At the ωB97M-V/SMD//B3LYP-D4 level, the first transition state in the aqueous cleavage of the Ge-Si bond of Ge(SiH3)(OH)2-SiH3 (a cluster model of SiGe) by OH⁻ (no further explicit waters, etchant at 1 mol/L, associative path; at this point: Ge-O forms and H transfer) shows a Ge-Si WBO (bond to leaving group) of 0.93, a charge of the central Ge in Knizia's intrinsic atomic orbital scheme of 0.87 e, a net atomic charge of the leaving Si from IAO population analysis of 0.39 e and a Wiberg bond order (WBO) of the forming germanium–oxygen bond of 0.10.
According to RPBE//r²SCAN+rVV10, the reaction Hf* + F* + Al(CH3)3(g) → Hf(CH3)* + AlF(CH3)2(g) at a top Hf atom (originally bonded to 6 F) on (1̄11) HfF₄ (1.78 nm² cell) (remark: not checked against measurements) has an energy of reaction for ligand uptake of 0.33 eV.
According to r²SCAN+rVV10, Ca-Si co-doped wurtzite AlN with 16.7% Ca and 16.7% Si on the cation sites ((0001) film at -3% biaxial strain, one quasi-random Al32Ca8Si8N48 cell) has an average first-shell bond length of N of 1.846 angstrom.
According to DFT-HSE06, H interstitial in amorphous In-Hf-Zn-O (In:Hf:Zn = 3:1:2) (mean over sites) (remark: a learned potential made the glass; not checked against measurements; in r2SCAN it would probably ionise first at some sites) has an easiest single-hop barrier for hydrogen migration among the metal cations, charge state -1 of 0.96 eV and a minimum barrier for a single hop converting M–H to hydroxyl, q = -1 of 1.07 eV.
According to LAK on r²SCAN geometries, an O atom (bonded to 2 In and 1 Zn; 3.81 Å from the defect) at an O vacancy with one H 2.5 Å away (charge -1; as H on metal; the missing O was bonded to 2 In and 1 Ga; the metals nearest to the vacant site are In at 1.4 Å, Ga at 1.6 Å, In at 2.2 Å, In at 3.2 Å and In at 3.5 Å) in amorphous In-Ga-Zn oxide (In:Ga:Zn = 10:1:1) (remark: such values missed their lab check; a learned potential made the glass; metals trap two of the electrons, and in HSE06 such forms are almost never as stable as charge +1) has a ¹⁷O quadrupole coupling C_Q (eQV_zz/h) of 3.29 MHz.
According to DFT-r2SCAN, wurtzite AlN with Mg on 25% of the cation sites and Hf on 25% of the cation sites, with the dopants filling adjacent basal planes in turn (stress-free, Al24Mg12Hf12N48 cell, uniform polarization reversal through the layered hexagonal structure) (remark: the same calculation in r2SCAN+rVV10 missed its lab check; real films switch at far lower fields) has an Ec (intrinsic, max. path slope, forward) of 12.4 MV/cm and an ideal coercive field from the steepest point of the switching energy profile, backward of 12.4 MV/cm.
According to ωB97X-D3(BJ), the gas-phase conversion of SiF₄ to SiF₃NHN(CH₃)₂ via protonolysis by (CH₃)₂NNH₂ with release of HF has a change in entropy from reactants to products at 298 K and 1 bar of -10.4 J/(mol K) and a ΔZPVE from reactants to products of -9.9 kJ/mol.
At the harmonic transition-state theory on optB88-vdW//rev-vdW-DF2 level, the surface reaction Si₂H₆(ads) → 2 SiH₃(ads) on Si-terminated tetragonal MoSi₂(112) with 16.9 F per nm² coadsorbed (1.24 nm² cell) (remark: the same calculation in rev-vdW-DF2 missed its lab check on clean surfaces' barriers; the surface itself rearranges; the layer has a lower arrangement that the search missed; the layer rearranges into a higher form than its reference, and a lower one may exist; may include a further rebuilding of the surface; only an estimate, as no saddle converged) shows a base-10 logarithm of the forward reaction rate constant in s⁻¹ at 200 °C of -26.9, a base-10 logarithm of the forward reaction rate constant in s⁻¹ at 300 °C of -20.0 and a base-10 logarithm of the forward reaction rate constant in s⁻¹ at 400 °C of -15.1.
At the ωB97M-V//r²SCAN+rVV10 level, NO on the Si₀.₅Ge₀.₅(100) surface bearing OH on Si and H on Ge of every dimer in the alternate-side configuration (coverage 0.82 per nm², intact) (remark: not checked against measurements; one random arrangement of the alloy; at best metastable, as a reacted form is lower in r2SCAN+rVV10) shows an E_ads (negative for stable adsorption) of -0.07 eV.
According to TASK, nitrogen on the oxygen site near the interface of a-HfO₂ on a-InGaZn₄O₇ (1.9 Å into the amorphous InGaZn4O7 from interface 2, at a site bonded to 1 Ga + 1 In + 2 Zn) (remark: one site in one model; one charge is only metastable; the glass itself may hold the carrier; includes a wider rearrangement of the stack; not converged with the cell's size; the same calculation in HSE06 missed its lab check) has a (+1/0) charge transition level above the a-InGaZn₄O₇ VBM of -0.76 eV.
At the ωB97M-V//r²SCAN+rVV10 level, the reaction Zr* + 4 F* + 2 THF(g) → Zr vacancy + ZrF4(THF)2(g) at a top Zr atom (originally bonded to 6 F; already out on the surface, 6.4 Å from its lattice site) on fluorinated m-ZrO₂(1̄11) with 18.0 F/nm² (in a rebuilt form of the surface, 1.33 nm² cell) (remark: not checked against measurements; the last uptake includes an O atom's return to its site; the surface has many rebuilt forms, and lower ones may exist; the surface is metastable, as it has a lower form) shows an overall reaction energy per removed atom of 0.56 eV.
At the DFT-r2SCAN level, an O atom (bonded to 2 Ga and 1 Zn at 1.80 to 2.10 Å) (the lower in coupling of 2 such) in a-GaZnO (Ga:Zn = 2:1) (defect-free, quenched sample 7) (remark: such values missed their lab check; a learned potential made the glass; the sign means little, as η is near 1) shows a ¹⁷O quadrupole coupling C_Q (eQV_zz/h) of -4.83 MHz and an electric field gradient asymmetry parameter of 0.94.
According to ωB97M-V without VV10//ωB97X-D3(BJ), gaseous TiCl3(dmae) (name: trichloro(2-dimethylaminoethoxo)titanium) has a μ of 7.05 D.
According to DFT (LDA), HfO₂ (polar orthorhombic Pca2₁) doped with Pr on 18.8% of the cation sublattice and charge-balanced by vacancies on 4.69% of O sites (stress-free, one quasi-random Hf26Pr6O61 cell) (remark: not checked against measurements; the polar phase is strongly distorted) has a unit-cell dimension a of 5.218 angstrom, a lattice constant b of 5.079 angstrom and a c-axis length of 5.122 angstrom.
At the harmonic transition-state theory on r²SCAN+rVV10//rev-vdW-DF2 level, the SiF₃CH₃* fragmentation step giving CH₃* + SiF₃* on an Pt(111) slab (remark: the same calculation in rev-vdW-DF2 missed its lab check on barriers) shows a base-10 logarithm of the forward reaction rate constant in s⁻¹ at 200 °C of 0.6, a base-10 logarithm of the forward reaction rate constant in s⁻¹ at 300 °C of 2.4, a base-10 logarithm of the forward reaction rate constant in s⁻¹ at 400 °C of 3.8, a lg(k_rev/s⁻¹) at 300 °C, site-normalised, unit coverages of -6.1 and a log10 of the probability of reaction per surface impingement from the gas at 300 °C of -9.4.
At the PBEsol on rescaled r²SCAN geometries level, the V_Al–N complex in AlTa₂C (P6₃/mmc) (N next to 3 Al and 2 Ta) (remark: not checked against measurements; a site further from the vacancy may bind it more) shows a binding energy Eb between the vacancy and the N interstitial (zero-point vibrations omitted, positive if binding is favourable) of -0.10 eV and a trapping energy of interstitial nitrogen at the vacancy (positive if trapping is favourable, including r2SCAN zero-point energy) of -0.10 eV.
At the LAK on r²SCAN geometries level, an O atom (bonded to 1 In and 2 Ga; 2.79 Å from the defect) at interstitial H (charge -1; as H on metal; nearest metals Zn at 1.7 Å, Ga at 2.0 Å, Zn at 2.0 Å, Ga at 3.1 Å and Zn at 3.2 Å) in amorphous indium gallium zinc oxide with an atomic ratio of In:Ga:Zn = 2:1:2 (remark: such values missed their lab check; a learned potential made the glass; usually not the lowest form at this charge) shows a ¹⁷O quadrupole coupling C_Q (eQV_zz/h) of 4.60 MHz.
At the DD-PBE0 on HSE06 geometries level, Hf on Ge's site next to P on Ge's site in alpha-quartz GeO2 (P3121) (charge 0, spin 1/2, about C1 symmetry, nucleus: O with 2 Ge at 1.73 to 1.79 Å, 1.79 Å from the atom with the most spin, the higher in isotropic coupling's size of 2 such) (remark: this charge is never the stable one) shows an isotropic hyperfine parameter a for ¹⁷O of -128 MHz, an A_dip(¹⁷O) (A∥ = A_iso + 2A_dip) of -11.4 MHz, a ¹⁷O quadrupole coupling constant of -7.87 MHz and a Voronoi spin population of the atom of 0.079 electrons.
At the HSE06-D3(BJ)//r²SCAN+rVV10 level, the reaction O-TiF3* + H2O → O-TiF2(OH)* + HF (co-reactant's ligand exchange; following O-H* + TiF4 → O-TiF3* + HF; the grafted Ti is bonded to one O and one OH of the surface) on hydroxylated TiO₂ (anatase) (001), 4.7 terminal OH/nm^2 (1.28 nm² cell) (remark: not checked against measurements) shows an adsorption energy of the reactant before it reacts (negative values mean binding) of -0.62 eV, a ΔE_rxn from the separated reactants to the separated products of 0.43 eV, an energy of reaction from isolated reactants to isolated products, at the best site identified of 0.16 eV, an energy change from separated reactants to products still adsorbed on the surface of 0.05 eV and a desorption energy E_des (gaseous product) of 0.37 eV.
At the HSE06 on r²SCAN+rVV10 geometries level, Hf₀.₅Zr₀.₅O₂:Ti (Pca2₁, Ti on 12.5% of cation sites) ((001) film at 0% biaxial strain, one quasi-random Hf14Zr14Ti4O64 cell, uniform polarization reversal with the polar and spacer layers swapping roles) (remark: not checked against measurements) shows an energy barrier for polarization reversal of 43.4 meV per formula unit.
According to PBE0-D3(BJ)/SMD//B3LYP-D4, the aqueous etch step in which water breaks the Si-H bond of Si(SiH₃)(OH)₂-H (cluster model for silicon) with the aid of H₃PO₄ (3 further explicit waters, etchant at 1 mol/L, associative path) (remark: this method missed its lab check) has a ΔG‡ at 25 °C (maximum rise in G from the reactants or any prior minimum) of 78.5 kJ/mol and a common logarithm of the transition-state theory (TST) rate per bond per second in 1 molar etchant at 25 °C of -1.0.
According to TASK on r²SCAN+rVV10 geometries, a short-circuited metal-insulator-metal stack (metal: Pt(111), insulator: wurtzite AlN(0001)) (8 cation planes thick, fcc Pt strained to fit the film, abrupt single-domain model, with 1 N added for each outermost cation at its top interface, polarized toward the top interface) (remark: not checked against measurements; an electrode reconstructed; an electrode reconstructed in the reference capacitor) has a Φn(top interface) − Φn(stoichiometric top interface) of -1.28 eV.
At the ωB97X-D3(BJ) level, the gas-phase conversion of TaI₅ to Ta(OOH)I₄ via protonolysis by H₂O₂ with release of HI shows a distance between the Ta and I atoms of the reacting bond in the first reactant of 2.61 angstrom, a first-reactant Mayer bond order for the Ta–I bond that undergoes reaction of 1.26, a net charge on the Ta atom in reactant 1 by Hirshfeld partitioning of 0.34 e, a bond distance d(H–O) (reactant 2, reacting bond) of 0.97 angstrom and a Mayer's bond order for the reacting hydrogen-oxygen bond in the second-listed reactant of 0.98.
According to optB88-vdW on rev-vdW-DF2 geometries, an ordered monolayer of the phosphonic acid C18H39O3P (R-PO(OH)2 → RPO3H* + ½ H2, R = octadecyl) on clean TiN(100) surface (3.74 molecules per nm², 1 per cell) (remark: this kind of calculation missed its lab check; such changes were mostly too negative; noisy by about 0.05 eV) has a ΔΦ of 0.41 eV.
According to HSE06 on r²SCAN geometries, a Ga atom (bonded to 4 O at 1.84 to 1.91 Å) in amorphous indium gallium zinc oxide with an atomic ratio of In:Ga:Zn = 2:3:1 (defect-free, quenched sample 8) (remark: such values missed their lab check; a learned potential made the glass) has a quadrupole interaction constant C_Q of the ⁷¹Ga nucleus of 12.0 MHz.
At the r²SCAN with half a core hole level, an O atom (of a hydroxyl; neighbours In at 2.32 Å (which has 6 O), In at 2.34 Å (5 O), In at 2.35 Å (6 O); H at 0.989 Å; 0.99 Å from the defect) at interstitial H (charge +1; as a hydroxyl; nearest metals In at 2.7 Å, Zn at 2.9 Å, In at 3.0 Å, Zn at 3.0 Å and In at 3.0 Å) in amorphous indium gallium zinc oxide with an atomic ratio of In:Ga:Zn = 2:2:1 (remark: such values missed their lab check; a learned potential made the glass; includes a lasting rearrangement of the glass) shows a defect-induced shift of the same atom's O K-edge onset of 1.27 eV and a ΔE_centroid (O K-edge XAS, relative to the same atom without the defect) of 1.37 eV.
At the DD-r²SCAN level, Au on Al's site in wurtzite AlN (P63mc) (net spin 2 μB at charge 0 and 1 μB at charge -1) (remark: such values missed their lab check) shows a PL band width W(0 K) for electron capture by the 0 state of 0.43 eV and a full width at half maximum of the emission band at 0 K for hole capture at charge -1 of 0.41 eV.
At the DFT-HSE06 level, Cu_{Y} in cubic yttria (Ia3̄) (charge -1, spin 1/2, on the Y site with 6 O at a mean 2.28 Å, about C1 symmetry, nucleus: Cu with 4 O at 1.96 to 2.13 Å, part of the defect and with the most spin) (remark: transition-metal guests' couplings missed their lab check; much of the isotropic part may be the PAW potential's error; the orbital term is left out, and may be large) shows a copper-63 hyperfine interaction along the principal axis of weakest coupling of 37.1 MHz, a middle-magnitude principal ⁶³Cu HFCC of -119 MHz, a principal copper-63 hyperfine component of greatest magnitude of -868 MHz and a core spin-polarization contribution to A_iso(⁶³Cu) of -233 MHz.
At the HSE06 on r²SCAN geometries level, Si₃Ge:Tl (P-4m2, [Tl] = 7.5×10²⁰ cm⁻³, 2.08% of Si sites) (ordered alloy, periodic array of neutral dopants, site beside 2 Si and 2 Ge, at the undoped r2SCAN lattice, site symmetry mm2, no spin-orbit coupling) (remark: this method missed its lab check; another form is close in energy, and other methods may prefer it) shows a calculated bandgap shift upon doping, measured between the host-like band edges of -0.190 eV.
At the rev-vdW-DF2 level, Cu(P(CH3)3)Cp adsorbed on Al-terminated θ-CuAl2(001) precovered with 16.4 H per nm² (1.83 nm² cell) (remark: this method missed its lab check on clean surfaces; may include a further rebuilding of the surface) shows a formation energy (against Cu(P(CH3)3)Cp(g)) of -0.91 eV and a ΔE_ads relative to the clean surface (positive = weaker adsorption) of 0.86 eV.
According to ωB97X-D3(BJ), the product complex of the gas-phase protolysis NbCp(CO)4 + HI → NbI(CO)4 + CpH (singlet) has a H-C internuclear distance for the bond formed in going from reactants to products of 1.10 angstrom and a MBO(H–C) for the bond formed during the reaction of 0.95.
At the G0W0@ωB97X-D3(BJ)//ωB97X-D3(BJ) level, gaseous Ru(OAc)2 (name: bis(acetato)ruthenium) (remark: not checked against measurements) shows a binding energy of occupied level 13, counted from the highest, with levels of like energy grouped of 14.6 eV, a binding energy of occupied level 14, counted from the highest, with levels of like energy grouped of 16.2 eV, a binding energy of occupied level 15, counted from the highest, with levels of like energy grouped of 16.4 eV, a binding energy of occupied level 16, counted from the highest, with levels of like energy grouped of 16.8 eV, a binding energy of occupied level 17, counted from the highest, with levels of like energy grouped of 18.5 eV and a binding energy of occupied level 18, counted from the highest, with levels of like energy grouped of 24.4 eV.